First-principles data

Calculations on the complex formed by a S substitutional and a F interstitial in Si-I (q = 0, S = 1/2, approximate Cs symmetry) with r2SCAN on HSE06 geometries (remark: probably depends on the cell's size; sensitive to the k-mesh) yield a spin population summed over all F atoms of 0.02 electrons, a spin population summed over all S atoms of 0.03 electrons and a spin population summed over all Si atoms of 0.95 electrons.
With DFT (r2SCAN), we obtain for interstitial C in RuTi (space group Pm-3m) (most stable site, C next to 2 Ru and 4 Ti, C taken from CH4 with release of H2) (remark: not checked against measurements) an energy of solution ΔE_sol (ZPE not included) of 2.80 eV and an E_sol (with ZPE) of 2.25 eV.
With PBEsol ΔSCF on r2SCAN+rVV10 geometries, we obtain for an N atom (in C8H20N2OTa; bonded to C and Ta, and to Hf of the surface) of the adsorbed product of the step O-Ta(NtBu)(NEt2)2* + H2O → O-Ta(NtBu)(NEt2)(OH)* + HNEt2 (earlier: Ta(NtBu)(NEt2)3 binds at O-H and loses NEt2 as HNEt2) on OH-terminated m-HfO2(-111) (terminal OH: 2.3 nm⁻², bridging OH: 2.3 nm⁻²) (adsorbed at an areal density of 0.76/nm²) (remark: its lab check passed, but had no case like this; the product may have lower forms) a binding energy Eb of the nitrogen 1s level with respect to the vacuum level of the surface without adsorbates (calibrated to one measured line) of 401.69 eV.
With PBE0-D3(BJ)//ωB97X-D3(BJ), we obtain for the protonolysis reaction Pt(CH3)Cl(CO)2(g) + HCl(g) → PtCl2(CO)2(g) + CH4(g) (remark: the same calculation in ωB97M-V missed its lab check on transition metals' reaction enthalpies) a ΔH of reaction at 298 K of -67.0 kJ/mol.
With DD-r2SCAN, we obtain for Sn on Zn's site in zinc-blende ZnS (space group F-43m) (in its lowest form at each charge) (remark: not checked against measurements) a defect relaxation volume for q = 0 of 22.0 Å^3, a dE_f/dε for biaxial strain in the (001) plane, tension positive, q = 0 of -88 meV/% and a strain derivative of the defect formation energy under uniaxial tension along [110], charge state 0 of -45 meV/%.
With DFT (PBEsol), we obtain for the band of the Zn-C stretch of CH2 bonded to C and Zn (mixed with the bend of OH bonded to Hf and Si; one mode per cell) at the reacting site after the step Hf-O-H* + ZnEt2 → Hf-O-ZnEt* + C2H6 (earlier: HfCl4 binds at O-H and loses Cl as HCl, then H2O replaces the grafted group's Cl with OH, releasing HCl (three times)) on α-cristobalite SiO2(101) with 4.9 single silanols per nm² (1.6 nm² cell) (remark: not checked against measurements; another conformer than in r2SCAN+rVV10; the product may have lower forms; less sure, as it couples to atoms that were held; rough, from few k-points) a sum of the two in-plane components of the infrared intensity per cell of 32 km/mol.
Calculations on C interstitial near the nitrided SiO2/4H-SiC interface on the polar faces (0.6 Å into the amorphous SiO2 from interface 2, the C face, (000-1), of 4H-SiC against nitrided SiO2, bonded to 1 C + 1 O at charge +2, bonded to 1 C + 1 O + 1 Si at charge -2, Fermi level at the VBM of 4H-SiC, against graphite) with hybrid DFT (HSE06) (remark: one site in one model; not checked against measurements) yield a ΔEf, charge state +2 of 1.64 eV.
With DD-r2SCAN, we obtain for the complex formed by a missing Ga atom and a H interstitial in zincblende GaAs (μ_tot(q = -1) = 1 μB, μ_tot(q = -2) = 0 μB) a transition level ε(−/2−) measured from the VBM of 0.48 eV and a transition level ε(−/2−) measured down from the CBM of 0.86 eV.
Calculations on an O atom (bonded to 2 In and 2 Zn; 2.96 Å from the defect) at an O vacancy holding one H (charge +1; as H on metal; the missing O was bonded to 1 In and 3 Zn; nearest metals Zn at 1.7 Å, Zn at 2.0 Å, Zn at 2.3 Å, In at 2.8 Å and In at 3.1 Å) in amorphous In-Zn oxide (In:Zn = 1:2) with DFT (r2SCAN) (remark: such values missed their lab check; a learned potential made the glass; includes a lasting rearrangement of the glass) yield a ¹⁷O quadrupolar coupling constant C_Q of -3.41 MHz and a ηQ of 0.51.
With LAK on r2SCAN geometries, we obtain for a Ga atom (bonded to 4 O and 1 H; to 4 O without the defect; 1.81 Å from the defect) at interstitial H (charge -1; as H on metal; nearest metals Ga at 1.6 Å, Ga at 1.8 Å, Zn at 2.8 Å, Ga at 3.1 Å and In at 3.2 Å) in amorphous In-Ga-Zn-O (In:Ga:Zn = 1:4:1) (remark: such values missed their lab check; a learned potential made the glass; usually not the lowest form at this charge) a nuclear quadrupole coupling constant C_Q of ⁷¹Ga of 12.7 MHz.
Calculations on ZrCp(NMe2)3 adsorbed on bare NiSi(010), in the setting Pnma, whose b is the shortest axis (associative (non-dissociative) adsorption at 0.44 nm⁻²) with r2SCAN+rVV10 (remark: partly dissociated, with a bond stretched by over 18%; the thin slab distorts; the surface is metastable, as it has a lower form) yield a shortest Zr_ads–Si_surf bond distance of 3.05 Å, a largest Δd(Zr-N) on adsorption of 0.545 Å, a largest Δd(Zr-C) on adsorption of 0.055 Å and a largest Δd(C-N) on adsorption of 0.047 Å.
With PBEsol on rescaled r2SCAN geometries, we obtain for a suspended (100)-oriented film, 0.66 nm in thickness, of cubic TaN (space group No. 225) (3-monolayer film, J ∥ [001], 300 K) (remark: not checked against measurements) a ballistic electrical conductance per unit transverse length of 14.5 G₀/nm, a ballistic conductance normalised to cross-sectional area of 1.71 ×10¹⁵ S/m², a ballistic conductance per unit area relative to bulk of 1.14 and a conductivity relative to bulk at the same constant relaxation time of 0.773.
Calculations on the etch step *Al + *NH2 + HCl(g) → *Al-Cl + NH3(g) (HCl turning NH2 into NH3; once the site has reacted with 1 HCl) on AlN(10-10), with one OH on each top Al and one H on each top N (0.93 nm² cell) with rev-vdW-DF2//r2SCAN+rVV10 (remark: not checked against measurements; a barrierless path may exist; includes the relief of any strain from the step before; the path doesn't form the gaseous product; the surface is metastable, as it has a lower form) yield an E(TS) − E(adsorbed reactants) of 2.90 eV and a transition-state energy minus the sum of the isolated reactant energies of 2.46 eV.
With rev-vdW-DF2, we obtain for the bond scission step RhF4* → RhF3* + F* on the Al/Rh-terminated (110) facet of RhAl at an initial coverage of 7.9 C* per nm² (lateral cell area: 1.01 nm²) (remark: this method missed its lab check on clean surfaces' barriers; the surface itself rearranges; a bond is so stretched that an adsorbate may be little more than its pieces; the layer rearranges into a lower form than its reference; an adsorbed state may be short-lived; the layer rearranges into a higher form than its reference, and a lower one may exist; the layer has a lower arrangement that the search missed; counts from the reactant's rearranged layer; may include a further rebuilding of the surface; the layer is metastable; no saddle was found on the path; further bonds break past the saddle) a peak energy of the proposed pathway relative to the adsorbed products at infinite separation of 1.86 eV.
Calculations on interstitial F in amorphous Ga-Zn oxide (Ga:Zn = 5:1) (charge -1, as a fluoride ion, with F bonded to Ga at 1.96 Å, Ga at 2.03 Å) with DFT (r2SCAN) (remark: a learned potential made the glass) yield a harmonic wavenumber of the highest localised defect vibration (host immobilised) of 387 cm-1 and a Bader charge q_Bader of that F of -0.80 e.
With hybrid DFT (HSE06), we obtain for a missing Si atom in zircon-type ZrSiO4 (charge 0, spin 1, about C1 symmetry, nucleus: O with 1 Si at 1.64 Å and 2 Zr at 2.17 to 2.24 Å, 2.65 Å from the atom with the most spin) (remark: a lower, rearranged state exists; the state is in doubt) a ¹⁷O principal hyperfine coupling constant (smallest in magnitude) of -0.66 MHz, an intermediate-magnitude principal value of the ¹⁷O hyperfine tensor of -0.69 MHz, an oxygen-17 hyperfine interaction tensor eigenvalue farthest from zero of -6.51 MHz and an A_iso^core(¹⁷O) of 1.34 MHz.
Calculations on the complex formed by an O substitutional on N and a S substitutional on N in c-BN (charge +1, spin 1/2, about Cs symmetry, nucleus: B with 3 N at 1.53 to 1.54 Å and 1 S at 1.79 Å, 2.95 Å from the atom with the most spin, mean of 2 alike) with r2SCAN on HSE06 geometries (remark: this charge is never the stable one; in a test radical the isotropic part was over 25% off the all-electron value) yield a ¹¹B Fermi contact term A_iso of 8.24 MHz and a ¹¹B anisotropic hyperfine constant b (A∥ = a + 2b) of 1.79 MHz.
With DFT (r2SCAN), we obtain for substitutional Mn at the Σ5(210)[001] symmetric tilt grain boundary in fcc Cu (boundary area 0.14 nm² per manganese atom, laterally clamped tension normal to the boundary at 0 K, bicrystal with 30 sites, least width 3.6 Å, boundary spacing 12 Å, clean bicrystal length as gauge length, tension counted positive) (remark: not fully relaxed) a σnn(ε = 20.25%) of 12.5 GPa and a σnn(ε = 21%) of 12.0 GPa.
Calculations on tetragonal RuO2 (space group No. 136) (rutile-type structure, shear on (010) along [001], other stresses relaxed) with DFT (r2SCAN) (remark: run without spin, though a magnetic state lies lower at the highest stress; past the peak, where the crystal may have given way; past the first instability in r2SCAN) yield a strain normal to the shear plane at 27.6% shear strain of 5.7 %.
Calculations on the aqueous cleavage of the Ge-O bond of Ge(SiH3)3-OH (a cluster model of SiGe) by acid hydrolysis with H3O⁺ (3 further explicit waters, etchant at 1 mol/L, associative path) with ωB97M-V/C-PCM//B3LYP-D4 (remark: this method missed its lab check) yield a complexation free energy at 25 °C (reactant complex minus separated reactants) of 17.9 kJ/mol, a Gibbs free energy of the first transition state (Ge-O bond formation and H transfer) relative to the separated reactants at 25 °C of 34.9 kJ/mol, a free energy of the second transition state (Ge–O bond breaking and hydrogen transfer) with respect to the isolated reactants at 25 °C of 32.2 kJ/mol and a ΔG of the product complex vs. separated reactants (25 °C) of 18.1 kJ/mol.
With PBEsol + Kubo-Greenwood, we obtain for a-W48Si12C40 (melt-quenched, static structure) (remark: the same calculation in r2SCAN missed its lab check on glasses; some light atoms bonded to each other; a learned potential made the glass) a zero-temperature resistivity of 177 μΩ·cm.
With harmonic transition-state theory on rev-vdW-DF2, we obtain for the reaction Rh(hfac)(CO)2* → Rh(hfac)(CO)* + CO* on Rh(100) (hfac: hexafluoroacetylacetonate) (remark: this method missed its lab check on barriers) a lg(k_fwd/s⁻¹) at 200 °C of 10.6, a lg(k_fwd/s⁻¹) at 300 °C of 11.0, a lg(k_fwd/s⁻¹) at 400 °C of 11.3, a log10 of the site-normalized backward rate constant in s⁻¹ at unit coverages, 300 °C of 9.6 and a log10 of the probability of reaction per surface impingement from the gas at 300 °C of 0.0.
Calculations on gaseous POCl (name: chlorooxophosphorus) with binary-encounter-Bethe (BEB) theory on G0W0 levels//ωB97X-D3(BJ) (remark: this method missed its lab check) yield a σ_max (total electron-impact ionization) of 7.76 Å².
With ωB97M-V//ωB97X-D3(BJ), we obtain for the gas-phase dissociation Co(EtCp)(OH)⁻ → Co(EtCp) + OH⁻ (remark: not checked against measurements) a dissociation energy D_0 of 3.48 eV.
Calculations on the reaction Pt(Cp)* → Pt(cyclo[CCHCHCHCH])* + H* on Pt(111) with rev-vdW-DF2 (remark: the barrier may be too low, as DFT didn't follow the whole path) yield a C–H distance in the transition state, breaking bond of 1.58 Å, an imaginary frequency of the transition state (magnitude, rigid slab) of 803 cm-1, a net Bader charge of the adsorbate at the transition state of 0.13 e and a ΔZPE‡ (forward) of -0.18 eV.
With HSE06 (relaxed in HSE06) + transition-state theory with r2SCAN prefactors, we obtain for O-vacancy defect in an a-In-Zn-O film composition of In:Zn = 1:3 (atomic) (simulation cell of 153 atoms, sample ID 1) (remark: a learned potential made the glass; not checked against measurements; corrected for the glass's own relaxation) an activation energy for defect diffusion (charge +2, 100–400 °C) of 1.44 eV and a log10 of the Arrhenius prefactor of the diffusivity in cm²/s for charge +2 between 100 and 400 °C of -1.3.
Calculations on a Bi substitutional on Al in rhombohedral perovskite LaAlO3 (μ_tot(q = +1) = 1 μB, μ_tot(q = 0) = 0 μB) with hybrid DFT (HSE06) (remark: one charge is never the lowest (negative U); such energies were too low in their lab check) yield a vertical photoluminescence energy for electron capture at charge +1 of 1.45 eV, a vertical photoionisation energy for electron release from charge state 0 of 3.86 eV, a vertical transition energy for radiative hole capture, initial charge state 0 of 1.61 eV and an optical ionization energy (vertical) for hole detrapping from charge +1 of 4.02 eV.
With hybrid DFT (HSE06), we obtain for a Bi substitutional on Hf in tetragonal HfSiO4 (space group No. 141) (μ_tot(q = +1) = 0 μB, μ_tot(q = 0) = 1 μB) (remark: such values missed their lab check) a reorganization energy in charge state +1, from the optimized geometry of charge state 0 of 1.00 eV, a Huang-Rhys parameter for charge state +1, from the relaxed geometry of charge state 0 of 16, an effective phonon energy ħΩ in charge state +1, along the +1/0 configuration coordinate of 53 meV, a reorganization energy in charge state 0, from the optimized geometry of charge state +1 of 1.11 eV, a Huang-Rhys parameter for charge state 0, from the relaxed geometry of charge state +1 of 18 and an effective phonon energy ħΩ in charge state 0, along the +1/0 configuration coordinate of 53 meV.
Calculations on polar Pca2₁ Hf0.5Zr0.5O2 with cation-site Sc and anion-site Cl fractions of 6.25% and 3.12% respectively (zero pressure, single Hf15Zr15Sc2O62Cl2 SQS realization, uniform (no nucleation or domain walls) switching via Pbcm with through-plane O displacement past the cations) with r2SCAN+rVV10 yield a mean anion displacement relative to the cations of 0.673 Å and a path-averaged effective charge of an anion of -1.99 e.
Calculations on the band of the scissor of NH2 bonded to Hf and Si (3 modes per cell) at the reacting site after the step N-HfCl3* + N2H4 → N-HfCl2(NHNH2)* + HCl (earlier: HfCl4 binds at N-H and loses Cl as HCl) on β-Si3N4(0001) with 6.0 NH2 and 6.0 NH per nm² (1.5 nm² cell) with DFT (PBEsol) (remark: not checked against measurements; the product may have lower forms) yield an out-of-plane IR intensity per cell of 40 km/mol.
With r2SCAN on HSE06 geometries, we obtain for F on O's site next to N on O's site in rutile GeO2 (space group P42/mnm) (charge +1, spin 1/2, about C2v symmetry, nucleus: Ge with 5 O at 1.86 to 1.88 Å and 1 N at 1.97 Å, 1.97 Å from the atom with the most spin) a nuclear quadrupole coupling constant CQ of ⁷³Ge of -11.8 MHz and a net spin within the atom's Voronoi cell of -0.009 electrons.
With r2SCAN+rVV10//rev-vdW-DF2, we obtain for the formation of 2 O* from surface-bound O2 on the (211) facet of Ir with an adlayer of 1.6 acetylacetonate ligands per nm² (1.82 nm² cell, acac: acetylacetonate) (remark: the same calculation in rev-vdW-DF2 missed its lab check on clean surfaces' barriers; the layer has a lower arrangement that the search missed; the search may have missed a lower arrangement of the layer; no saddle was found on the path; the clean surface's cell may differ in width) a ΔE_max of the proposed path (covered − clean surface, gas-phase reference) of 0.07 eV.